Calculated properties

Crystal; Symmetry; System; Functional; Remark; Substitution energy [eV]
GeSi3O8; Cmmm; Sb substituting for Si (site 1 of 2), 1 in 6; PBE; doubtful: it includes the strain energy of another functional's geometry; 7.35
Si7C; P-1; B substituting for C, 1 in 4; PBEsol; doubtful: it relaxed to a cell whose proportions differ from the given one's by over 8%; -0.76